Simulation summary

Formula & Space group & System & Functional & Remark & Lowest optical phonon at the zone centre (negative if imaginary) [cm⁻¹] \\
\hline
orthorhombic Pb3ZrTi2O9 & Cmmm, orthorhombic & - & MACE-MPA-0+D3(BJ) (machine-learned potential) & - & -177.6 \\
orthorhombic TiW & Cmmm, orthorhombic & -1% isotropic strain within the (001) plane & DFT-PBEsol & - & 153.3 \\
tetragonal Rb2PbCdCl6 & P4/mmm, tetragonal & - & SevenNet-l3i5 (machine-learned potential) & - & -27.62 \\
monoclinic RuNiGeSi & Pm, monoclinic & - & MACE-MPA-0 (machine-learned potential) & - & 101.1 \\
orthorhombic Hf2ZrTaO8 & Pmm2, orthorhombic & - & MACE-MPA-0 (machine-learned potential) & - & -111.0 \\
hexagonal MnSe & P63/mmc, hexagonal & under an applied pressure of 4 GPa & DFT-r2SCAN & not the ground state; doubtful: it relaxed to a cell whose proportions differ from the given one's by over 8% & 50.98 \\
CaLa2HfO6 & P21/c & - & MACE-MPA-0 (machine-learned potential) & - & 62.59 \\
V8CN & P4/mmm & - & MACE-MPA-0 (machine-learned potential) & - & 76.37 \\
hexagonal HfSiC2 & P63mc, hexagonal & - & PET-OMat-S+D3(BJ) (machine-learned potential) & - & 33.62 \\
rhombohedral YInAl2O6 & R32, rhombohedral & - & MACE-MPA-0 (machine-learned potential) & - & -110.8 \\
trigonal W2MoO9 & P-3m1, trigonal & - & PET-OMat-S (machine-learned potential) & - & -145.2 \\
rhombohedral BaHfPCl & R3m, rhombohedral & - & PET-OMat-S (machine-learned potential) & - & 83.71 \\